DFT results

| formula | space group | case | theory | remark | substitution energy [eV] |
|---|---|---|---|---|---|
| Bi$_4$O$_{12}$Si$_3$ | I-43d | Ti$_{\mathrm{Bi}}$ defect, substitution level 1/8 | rSCAN | doubtful: it includes the strain energy of another functional's geometry | -3.02 |
| Al$_4$CoRhRu$_2$ | R3m | Ni$_{\mathrm{Ru}}$ defect (8-fold site), substitution level 1/8 | PBEsol | - | -0.32 |
| AgAlHg$_2$Te$_4$ | I-42m | Zn$_{\mathrm{Hg}}$ defect, substitution level 1/8 | PBEsol | - | -0.47 |
| HgGeSb2 | I-42d | Al substituting for Ge, 1 in 10 | PBEsol | - | -0.31 |
| NiSi | Pmmn | Zn$_{\mathrm{Si}}$ defect, substitution level 1/16 | r²SCAN | - | 0.19 |
| KTaO3 | Pm-3m | Sn substituting for Ta, 1 in 8 | AM05 | doubtful: it includes the strain energy of another functional's geometry | 6.24 |
| beta-BeO | - | Ge$_{\mathrm{Be}}$ defect, substitution level 1/16 | PBEsol | - | 6.69 |
| Sb2Se2Te | R-3m | P substituting for Sb, 1 in 14 | BEEF-vdW | - | 0.60 |
| Ba8Pd3P | R-3m | Se substituting for P, 1 in 4 | r²SCAN | - | -1.50 |
| HfPdAgAl | F-43m | Sn substituting for Al, 1 in 8 | HSE06 | - | 0.23 |
| BiGaPt$_5$ | P4/mmm | Sb$_{\mathrm{Bi}}$ defect, substitution level 1/4 | HSE06 | - | -0.95 |
| CuGe$_2$IrLa | I-4m2 | Pd$_{\mathrm{Ir}}$ defect, substitution level 1/5 | HSE06 | - | -0.69 |